Crystal	Symmetry	System	Method	Near-Fermi-level density of states (DOS, window half-width ≈ 0.2 eV) [states/eV per atom]
orthorhombic AuO3Ra2	Immm	(100) facet, 7.7 Å slab	HSE06	0.215
tetragonal AgGe2Hf	P4/nmm	(101) facet, 3.6 Å slab	v2-sregTM	0.683